Computed values

When Co3PdMn4 in Im-3m (on the lattice of Co3NiMn4) is calculated with r2SCAN+rVV10, the near-Fermi-level density of states (DOS, window half-width ≈ 0.2 eV) is 0.624 states/eV per atom, the spin polarisation near the Fermi level is 84.91 % and the maximum spin magnetic moment on a single atom is 3.309 μ_B. When unstrained GaFe3 (Fm-3m) is measured, the ordered moment is 1.5 μB (for Fe, 298 K, site A). When L12 GaFe3 in Pm-3m (+2% biaxial strain parallel to (001), zero out-of-plane strain) is calculated with HSE06 hybrid DFT, the near-Fermi-level density of states (DOS, window half-width ≈ 0.2 eV) is 0.419 states/eV per atom, the spin polarisation near the Fermi level is -40.02 %, the maximum spin magnetic moment on a single atom is 3.139 μ_B, the energy difference ΔE with respect to the unstrained lattice is -4.968 meV/atom and the ⟨σ∥⟩ (tension positive) is 0.255 GPa. We ran N12 on Zn4Au3Pd in P4/mmm and found that its near-Fermi-level density of states (DOS, window half-width ≈ 0.2 eV) is 0.276 states/eV per atom. When Pd5Mn in P-62m (under +4.5% shear between [1-100] and [11-20]) is calculated with TM (remark: not the ground state), the near-Fermi-level density of states (DOS, window half-width ≈ 0.2 eV) is 1.179 states/eV per atom, the spin polarisation near the Fermi level is 8.43 % and the maximum spin magnetic moment on a single atom is 3.938 μ_B. When AlCuPdRh in F-43m is calculated with DFT (PBEsol), the near-Fermi-level density of states (DOS, window half-width ≈ 0.2 eV) is 0.281 states/eV per atom and the Fermi velocity averaged over the Fermi surface is 6.220 10⁵ m/s. When Co2MnVTa2 in C2/m is calculated with PBEsol+SOC, the near-Fermi-level density of states (DOS, window half-width ≈ 0.2 eV) is 1.276 states/eV per atom, the maximum spin magnetic moment on a single atom is 1.146 μ_B and the maximum on-site orbital magnetic moment (absolute value) is 0.033 μ_B. We ran DFT (PBEsol) on C15 Cr2Ta (+2.25% biaxial strain parallel to (111), zero out-of-plane strain) and found that its near-Fermi-level density of states (DOS, window half-width ≈ 0.2 eV) is 1.040 states/eV per atom, its energy difference ΔE with respect to the unstrained lattice is 23.35 meV/atom and its ⟨σ∥⟩ (tension positive) is 11.79 GPa. When Rh2PtAl in P4/mmm is calculated with r2SCAN+SOC, the near-Fermi-level density of states (DOS, window half-width ≈ 0.2 eV) is 0.734 states/eV per atom and the Fermi velocity averaged over the Fermi surface is 4.363 10⁵ m/s. When SbO2At in Cmcm (+2% biaxial strain parallel to (001), zero out-of-plane strain) is calculated with r2SCAN+D3(BJ) (remark: doubtful), the near-Fermi-level density of states (DOS, window half-width ≈ 0.2 eV) is 0.373 states/eV per atom. When CuNiP in F-43m is calculated with HSE06 hybrid DFT, the near-Fermi-level density of states (DOS, window half-width ≈ 0.2 eV) is 0.405 states/eV per atom and the Fermi velocity averaged over the Fermi surface is 9.198 10⁵ m/s. When Ti2ZrScAs2 in I4mm is calculated with WC, the near-Fermi-level density of states (DOS, window half-width ≈ 0.2 eV) is 0.762 states/eV per atom. When B3GaAs4 in P3m1 (cell parameters taken from B3GaP4) is calculated with DFT-LDA, the near-Fermi-level density of states (DOS, window half-width ≈ 0.2 eV) is 0.129 states/eV per atom. We ran optB88-vdW on Al2ZnPdSr in I4mm and found that its near-Fermi-level density of states (DOS, window half-width ≈ 0.2 eV) is 0.532 states/eV per atom. We ran DFT (PBEsol) on RhNa2 in Fm-3m (at 1 gigapascals) and found that its near-Fermi-level density of states (DOS, window half-width ≈ 0.2 eV) is 1.962 states/eV per atom, its Fermi velocity averaged over the Fermi surface is 1.315 10⁵ m/s, its spin polarisation near the Fermi level is -49.47 % and its maximum spin magnetic moment on a single atom is 0.371 μ_B. When Au2Pd3Ba in P6/mmm is calculated with HISS, the near-Fermi-level density of states (DOS, window half-width ≈ 0.2 eV) is 0.233 states/eV per atom. When TiS2 (titanium disulfide) in R3m (cell parameters taken from TiSe2) is calculated with DFT-LDA, the near-Fermi-level density of states (DOS, window half-width ≈ 0.2 eV) is 0.926 states/eV per atom and the Fermi velocity averaged over the Fermi surface is 1.332 10⁵ m/s.